{"formula": "CoPd12In3", "sg": "P4/mmm, No. 123", "case": "neutral missing Pd atom (site 5 of 5), 32-atom cell, chemical potentials of the pure elements", "xc": "PBEsol", "defect formation energy [eV]": 1.21}
{"formula": "NbGaF6", "sg": "P312, No. 149", "case": "neutral Ga self-interstitial, 24-atom cell, chemical potentials of the pure elements", "xc": "HSE06", "remark": "doubtful: it includes the strain energy of another functional's geometry", "defect formation energy [eV]": 1.54}
{"formula": "Ti2CuAl3", "sg": "P63/mmc, No. 194", "case": "neutral missing Al atom, 36-atom cell, chemical potentials of the pure elements", "xc": "r²SCAN", "defect formation energy [eV]": 2.38}
{"formula": "In3Ga3Al2P8", "sg": "Pmm2, No. 25", "case": "neutral Al antisite on the In site (site 2 of 2), 64-atom cell, chemical potentials of the pure elements", "xc": "PBEsol", "defect formation energy [eV]": -0.85}
{"formula": "Y3IrRhPtZn3", "sg": "P3", "case": "neutral Rh interstitial, 27-atom cell, from the pure elements", "xc": "optB88-vdW", "remark": "doubtful: it includes the strain energy of another functional's geometry", "defect formation energy [eV]": 1.64}
{"formula": "Mo3Se3I", "sg": "R-3, No. 148", "case": "neutral I antisite on the Mo site, 28-atom cell, chemical potentials of the pure elements", "xc": "HSE06", "remark": "doubtful: it includes the strain energy of another functional's geometry", "defect formation energy [eV]": 4.51}
{"formula": "Ir2Cu3Al3", "sg": "P3m1, No. 156", "case": "neutral missing Ir atom (next to 6 Al and 5 Cu), 32-atom cell, chemical potentials of the pure elements", "xc": "optB88-vdW", "remark": "doubtful: it includes the strain energy of another functional's geometry", "defect formation energy [eV]": 1.79}
{"formula": "Cu2MnGeSe4", "sg": "Pmn21", "case": "neutral F interstitial, 32-atom cell, from the pure elements", "xc": "vdW-DF-C09", "remark": "doubtful: it includes the strain energy of another functional's geometry", "defect formation energy [eV]": -2.72}
{"formula": "VPdS2", "sg": "P-6m2, No. 187", "case": "neutral missing S atom, 36-atom cell, chemical potentials of the pure elements", "xc": "r²SCAN", "defect formation energy [eV]": 3.21}
{"formula": "La6SnO12", "sg": "R-3, No. 148", "case": "neutral missing La atom, 38-atom cell, chemical potentials of the pure elements", "xc": "HSE06", "remark": "doubtful: it includes the strain energy of another functional's geometry", "defect formation energy [eV]": 16.15}
{"formula": "HfSn4S6Se4", "sg": "P3m1", "case": "neutral Se vacancy (site 3 of 4), 45-atom cell, from the pure elements", "xc": "PET-OMAD-S+D3(BJ) (machine-learned potential)", "defect formation energy [eV]": 1.52}
{"formula": "Mo2RhPt", "sg": "P4/mmm, No. 123", "case": "neutral interstitial B atom, 32-atom cell, chemical potentials of the pure elements", "xc": "PET-OMat-S (machine-learned potential)", "defect formation energy [eV]": 0.81}
{"formula": "TiSn3S6Se2", "sg": "R-3m, No. 166", "case": "neutral Se antisite on the Sn site, 24-atom cell, chemical potentials of the pure elements", "xc": "LDA", "remark": "doubtful: it includes the strain energy of another functional's geometry", "defect formation energy [eV]": 1.61}
{"formula": "ScAl2N3", "sg": "P3m1, No. 156", "case": "neutral missing N atom (site 6 of 6), 48-atom cell, chemical potentials of the pure elements", "xc": "r²SCAN", "defect formation energy [eV]": 6.12}
{"formula": "RbMgIrCl6", "sg": "P312, No. 149", "case": "neutral interstitial H atom, 27-atom cell, chemical potentials of the pure elements", "xc": "r2SCAN+rVV10", "defect formation energy [eV]": 1.19}
{"formula": "BaSi2", "sg": "P4332", "case": "neutral Si interstitial, 24-atom cell, Si-rich", "xc": "LAK", "remark": "doubtful: it includes the strain energy of another functional's geometry", "defect formation energy [eV]": 2.87}
{"formula": "Mg4Pt2PdAg", "sg": "R-3m, No. 166", "case": "neutral Pd antisite on the Mg site (14-fold site), 32-atom cell, chemical potentials of the pure elements", "xc": "r²SCAN", "defect formation energy [eV]": 1.03}
{"formula": "Ti4GaC2", "sg": "Cmcm, No. 63", "case": "neutral missing Ga atom, 42-atom cell, chemical potentials of the pure elements", "xc": "SevenNet-l3i5 (machine-learned potential)", "defect formation energy [eV]": 1.64}
{"formula": "TaNbMoP3", "sg": "Cm, No. 8", "case": "neutral missing P atom (next to 3 Mo, 2 Nb and 1 Ta), 36-atom cell, chemical potentials of the pure elements", "xc": "PET-OMat-S (machine-learned potential)", "defect formation energy [eV]": 3.45}
{"formula": "NaLi2AcP2", "sg": "P-3m1", "case": "neutral H interstitial, 54-atom cell, from the pure elements", "xc": "rev-vdW-DF2", "remark": "doubtful: it includes the strain energy of another functional's geometry", "defect formation energy [eV]": 0.82}
{"formula": "NbW3Se6Te2", "sg": "P3m1, No. 156", "case": "neutral W antisite on the Te site (site 2 of 2), 36-atom cell, chemical potentials of the pure elements", "xc": "rev-vdW-DF2", "remark": "doubtful: it includes the strain energy of another functional's geometry", "defect formation energy [eV]": 3.64}
{"formula": "Mo3Co2PtAl2", "sg": "Pm, No. 6", "case": "neutral Al antisite on the Pt site, 32-atom cell, chemical potentials of the pure elements", "xc": "PBEsol", "defect formation energy [eV]": 0.96}
{"formula": "B2 W0.5Mo0.5", "case": "neutral missing W atom, 32-atom simulation cell, Mo-rich chemical potentials", "xc": "r²SCAN", "defect formation energy [eV]": 3.38}
{"formula": "Sr3Mn2FeO9", "sg": "P3m1, No. 156", "case": "neutral missing Sr atom (site 2 of 3), 45-atom cell, chemical potentials of the pure elements", "xc": "r²SCAN", "defect formation energy [eV]": 9.15}